DD-PBE0 on HSE06 geometries gives a complex of interstitial silicon and a substitutional tin atom in diamond cubic Si (space group Fd-3m) (charge +1, spin 1/2, about Cs symmetry, nucleus: Si with 4 Si at 2.38 to 2.39 Å, 2.77 Å from the atom with the most spin) (remark: this charge is never the stable one; the isotropic part lacks core polarization) a ²⁹Si Fermi contact term of -103 MHz and a ²⁹Si anisotropic HFCC A_aniso (A∥ = A_iso + 2A_aniso) of 0.35 MHz.